We ran r²SCAN on a (10-10)-oriented film of Al5V (~13 Å thick ({11-20} of the parent hexagonal lattice)) (remark: doubtful) and found that its net magnetic moment μ is 0.17 μB per atom.
When the (010) surface of FePd3Cu in Cmcm (8.9 Å film) is calculated with r²SCAN, the net magnetic moment μ is 0.88 μB per atom.
We ran r²SCAN on a (001)-oriented film of Co7Ti2 (thickness ≈ 12 Å, Ir substituted for the outermost Co) (remark: doubtful) and found that its net magnetic moment μ is 0.83 μB per atom.
When the (10-10) Ag2CrO2 surface in #164 (slab thickness = 10.1 Å) is calculated with GGA-PBEsol, the net magnetic moment μ is 0.52 μB per atom.
We ran HSE12s on a (10-10)-oriented film of Co2CuNi2 (around 8 Å in thickness, indices relative to the ordered structure's axes, outermost Ni exchanged for Pt) and found that its net magnetic moment μ is 1.21 μB per atom.
When Ba2FeNbO6 in #225 is calculated with LDA (remark: not the ground state), the net magnetic moment μ is 0.47 μB per atom.
We ran r²SCAN on the (110) Au2ErIn surface in #225 (slab thickness = 4.9 Å) and found that its net magnetic moment μ is 0.67 μB per atom.
We ran HSE on a (010)-oriented film of Fe2O7PV (~8 Å thick ({11-20} of the parent hexagonal lattice), outermost O replaced by Se) and found that its net magnetic moment μ is 0.73 μB per atom.
When the (001) Fe2Mn5 surface in #15 (slab thickness = 9.4 Å) is calculated with GGA-PBEsol (remark: doubtful), the net magnetic moment μ is 0.18 μB per atom.
When cubic F3MnRb is calculated with r²SCAN (remark: not the ground state), the net magnetic moment μ is 1.00 μB per atom.
When the (001) Co3NiPd surface in #63 (slab thickness = 4.0 Å) is calculated with r²SCAN, the net magnetic moment μ is 1.39 μB per atom.
When the (100) BCo3 surface in #62 (slab thickness = 5.1 Å) is calculated with r²SCAN+rVV10, the net magnetic moment μ is 1.19 μB per atom.
We ran HSE on Bi2CeLi3 in #12 and found that its net magnetic moment μ is 0.17 μB per atom.
We ran HSE on WCoRh7 in Fmm2 and found that its net magnetic moment μ is 0.14 μB per atom.
When Hf2O8TiW in #35 is calculated with HSE, the net magnetic moment μ is 0.17 μB per atom.
We ran r²SCAN on the (110) IrNi3 surface in #123 (slab thickness = 7.3 Å) and found that its net magnetic moment μ is 0.82 μB per atom.